Compound; Space group; Case; Theory; Remark; Result
Ta2V4FeIr; Pm; -0.5% uniaxial strain along [010]; PET-OMat-S (machine-learned potential); -; "elastic strain energy 0.376 meV atom⁻¹; uniaxial stress σ (positive in tension) -1.650 GPa"
CH3Cl3Sn; Pnma; +1.2% shear strain between [001] and [010]; rVV10; -; "elastic strain energy 0.047 meV atom⁻¹; τ_shear 0.062 GPa"
CsCl-type IrAl; -; +1.5% [001] uniaxial strain, lateral dimensions fixed; r2SCAN; -; "elastic strain energy 3.724 meV atom⁻¹; uniaxial stress σ (positive in tension) 5.191 GPa"
Sc4N2Te3; Pnma; +3% uniaxial strain along [100]; PET-MAD-S 1.6 (machine-learned potential); -; "elastic strain energy 5.452 meV atom⁻¹; uniaxial stress σ (positive in tension) 2.510 GPa"
zirconium triselenide (ZrSe3); #11; +0.75% shear deformation between [010] and [100]; r²SCAN+D3(BJ); -; "elastic strain energy 0.113 meV atom⁻¹; τ_shear 0.198 GPa"
Sn4GeS4Se6; P3m1; +2.4% uniaxial strain along [0001]; MACE-MPA-0+D3(BJ) (machine-learned potential); -; "elastic strain energy 1.332 meV atom⁻¹; uniaxial stress σ (positive in tension) 0.743 GPa"
NbMo7; #123; +3.6% shear deformation between [100] and [001]; MACE-MPA-0 (machine-learned potential); -; "elastic strain energy 5.284 meV atom⁻¹; τ_shear 2.992 GPa"
CuAgHgSnTe4; #82; (001) in-plane biaxial strain of +0.75%; BEEF-vdW; -; "elastic strain energy 0.651 meV atom⁻¹; average in-plane stress (tensile positive) 0.429 GPa"
karrooite (MgTi2O5); Cmcm; -0.8% biaxial strain in the (010) plane; rigid-ion Morse (force field); -; "elastic strain energy 1.587 meV atom⁻¹; average in-plane stress (tensile positive) -2.765 GPa"
cobalt (Co); #213; (001) in-plane biaxial strain of -3.6%; PBEsol; doubtful; elastic strain energy 33.15 meV atom⁻¹
L12 PtCu3; -; (110) in-plane biaxial strain of +1%; PET-MAD-S 1.6 (machine-learned potential); -; "elastic strain energy 2.375 meV atom⁻¹; average in-plane stress (tensile positive) 3.025 GPa"
Cd2Hg3S5; R3m; +2.4% uniaxial strain along [1-100]; PET-MAD-S 1.6 (machine-learned potential); -; "elastic strain energy 1.727 meV atom⁻¹; uniaxial stress σ (positive in tension) 0.944 GPa"
RuAl2; #139; +1% axial strain in the [001] direction; MACE-MPA-0 (machine-learned potential); -; "elastic strain energy 1.078 meV atom⁻¹; uniaxial stress σ (positive in tension) 2.482 GPa"
LaOs4As12; #204; -2.4% [111] uniaxial strain, lateral dimensions fixed; PET-OMat-S (machine-learned potential); -; "elastic strain energy 8.123 meV atom⁻¹; uniaxial stress σ (positive in tension) -5.931 GPa"
beta-indium monoselenide; #194; +1% axial strain in the [0001] direction; r²SCAN+D3(BJ); -; "elastic strain energy 0.270 meV atom⁻¹; uniaxial stress σ (positive in tension) 0.282 GPa"
TaP; I41md; +1.5% biaxial strain in the (100) plane; MACE-MPA-0 (machine-learned potential); -; "elastic strain energy 7.768 meV atom⁻¹; average in-plane stress (tensile positive) 5.213 GPa"